Calculated properties

optB88-vdW run on Hf2Zr2Se5Te3 (P3m1), neutral Hf-on-Zr antisite (site 1 of 2), 36-atom cell finished: near-Fermi-level density of states (DOS, window half-width ≈ 0.4 eV) = 0.242 states/eV per atom